Compound	Symmetry	Method	Result	expt.
Pt₆In₂Ga₂B	R3̄m	r2SCAN meta-GGA	mass density 13.65 g/cm3; E_hull (compound itself excluded from the hull) 36 meV per atom; atomisation energy per atom 5.16 eV/atom; DOS at EF 0.30 per eV per atom	-
Cd(IO₃)₂	I4̄	r2SCAN+rVV10	mass density 5.56 g/cm3; atomisation energy per atom 2.94 eV/atom	Cd(IO3)2 (phase not stated): density = 6.43 g/cm³ (298 K)